DFT results

Compound & Symmetry & Method & Result & measured \\
\hline
manganese carbonate & No. 62 & r2SCAN+U & heat of formation -1.72 eV per atom & MnCO3 (R-3c): formation enthalpy = -213.9 kcal/mol, or -1.855 eV/atom (crystalline) \\
hexagonal YNiGa & P$\bar{6}$2m & DFT (r2SCAN) & volume per atom 17.7 Å^3/atom & - \\
orthorhombic BeB$_2$C$_2$ & Pmc2$_1$ & DFT (r2SCAN) & crystallographic density D$_x$ 2.29 g/cm^3; cohesive energy (E$_{coh}$) 6.42 eV per atom & - \\
β-Sn-type InSb & - & DFT (r2SCAN) & crystallographic density D$_x$ 7.12 g/cm^3; formation energy ΔE$_{cp}$ relative to the most competing phases 212 meV atom⁻¹; cohesive energy (E$_{coh}$) 2.51 eV per atom; electronic density of states at the Fermi level N(E$_F$) 0.38 per eV per atom & InSb (F-43m): cohesive energy = 523 kJ/mol (enthalpy of atomization); InSb (sphalerite, F-43m): density = 5.82 g/cm³ \\